Crystal	Space group	Case	measured	Method	Remark	Result
AlTe	Fm-3m	-	-	MACE-MPA-0 (machine-learned potential)	-	atomic volume 25.4 A^3/atom
Bi6LuY5	C2/m	-	-	r2SCAN	-	theoretical density 8.284 g/cm3; mean NN distance 3.135 Å; unit cell dimension a 7.718 Å; unit-cell parameter b 13.36 Å; c 7.722 Å; ∠(a, c) of the conventional cell 109.4 degrees
CS2Sc4Se	Imma	Imma atomic arrangement with 62% mixed pairs	-	HSE06	doubtful: it includes the strain energy of another functional's geometry	energy relative to the Cmmm ordering 75.10 meV atom⁻¹
Mg2Cd2S3Se	Cmm2	-	-	PBEsol	-	lowest optical phonon frequency at Γ (imaginary shown as negative) 50.52 cm-1; mean electronic dielectric constant ε_∞ 5.270; static refractive index n(0) averaged over directions 2.296
Ag3AsO4	P-43n	(001) biaxial strain, ε = -1%	-	WC	-	D(E) averaged from about 0.4 eV below to about 0.4 eV above E_F 0.305 states/eV per atom
AuEuFTe	P4/nmm	-	-	HSE06	-	atomic volume 22.3 A^3/atom
F4MnZn	C2/c	-	-	r2SCAN	-	theoretical density 4.685 g/cm3; mean NN distance 2.014 Å; unit cell dimension a 11.12 Å; unit-cell parameter b 5.300 Å; c 5.104 Å; ∠(a, c) of the conventional cell 112.3 degrees
PbGeAs2	I-42d	at 1 GPa	-	PBEsol	-	atomic volume 24.7 A^3/atom
Pt6CuSb	P4/mmm	P4/mmm order with 67% unlike pairs	-	PBEsol	doubtful	D(E) averaged from about 0.4 eV below to about 0.4 eV above E_F 0.745 states/eV per atom; energy relative to the Fm-3m ordering -10.61 meV atom⁻¹
Ga2S2Se3Zn2	P-3m1	-	-	LDA	-	atomic volume 20.3 A^3/atom
PdRuSi	P4/nmm	lattice parameters set to CoPdSi values	-	TPSS	-	calculated VBM–CBM gap 0.00 eV
AsB5P2Sb2	P1	P1 atomic arrangement with 44% mixed pairs	-	LAK	doubtful: it includes the strain energy of another functional's geometry	E_form 0.02 eV atom⁻¹
CaGeO8Se2	R-3m	-	-	r2SCAN	-	atomic volume 13.6 A^3/atom
AgAuK2S2	P-6m2	-	-	MACE-MPA-0 (machine-learned potential)	doubtful: the cell is unstable against strain in DFT	G_H 16.97 GPa; Hill Young's modulus E_H 43.62 GPa; C11 80.81 GPa; C12 46.53 GPa; C13 12.98 GPa; C33 37.43 GPa
Cl6CsNaRbY	F-43m	(001) biaxial strain, ε = -2.4%	-	LDA	-	E(ε) − E(0) 8.669 meV atom⁻¹; mean in-plane stress σ_∥ (positive = tensile) -2.254 GPa
LiCuZnHfS4	P222	+1% uniaxial strain along [010]	-	PBEsol	-	calculated E_g (direct) 1.453 eV
Al2C2TaTi3	P-3m1	-	-	PET-MAD-S 1.6 (machine-learned potential)	-	E_form -0.78 eV atom⁻¹
AsPSiZn	Cc	-	-	MACE-MPA-0 (machine-learned potential)	-	bulk modulus K 82 GPa
Mg5RhZn	P4/mmm	-	-	TM	-	atomic volume 19.2 A^3/atom
ordered Ba0.5Ca0.5AgAs	P-3m1	-	-	PBEsol	-	G_H 33.25 GPa; Hill Young's modulus E_H 83.46 GPa; C11 130.8 GPa; C12 47.65 GPa; C13 31.86 GPa; C33 64.23 GPa
AlCaCu2	R-3m	-	-	HSE06	without LO-TO splitting	maximum zone-center phonon frequency (no LO-TO splitting) 319 cm-1
zinc blende GaN	-	uniaxially strained by +1.6% along [110], zero transverse strain	unstrained GaN (wurtzite, P63mc): hole mass = 0.8 m_e (approximate)	mTASK	-	hole effective mass (harmonic mean over directions) 0.386 m0
Br4PbTl2	C2/m	uniaxially strained by -3.6% along [100], zero transverse strain	-	GLLB-SC	-	calculated VBM–CBM gap 3.77 eV
RhTi6W5	Immm	-	-	PBEsol	-	E_form -0.11 eV atom⁻¹